Calculated properties

We ran DFT-HSE06 on Sr$_3$In(BO$_3$)$_3$ (R$\bar{3}$) and found that its enthalpy of formation is -2.71 eV/atom. We ran DFT-r2SCAN on lithium tantalum oxide (Li$_2$Ta$_4$O$_{11}$) (R$\bar{3}$c) and found that its enthalpy of formation is -2.98 eV/atom.